Computed values

At the PET-OMat-S (machine-learned potential) level, copper-site scandium (Sc<sub>Cu</sub>) in L10 AuCu [P4/mmm, tetragonal] (substituted fraction x = 1/16) shows a substitutional energy of -1.55 eV. At the MACE-MPA-0 (machine-learned potential) level, the (110) surface of Hf3TiPd2 [P4mm] (4.6 Å film) shows a surface energy per unit area of 1.63 J/m^2. According to DFT-PBEsol, monoclinic Cs<sub>2</sub>AsP<sub>2</sub> [C2/m, monoclinic] has a direction-averaged hole mass m<sub>h</sub> (harmonic mean) of 0.642 m₀ and a maximum phonon frequency at Γ (simulation cell) of 493.4 1/cm. According to SevenNet-0 (machine-learned potential), trigonal La<sub>3</sub>Te<sub>2</sub>S [P-3m1, trigonal] has a volume of 30.9 A^3/atom.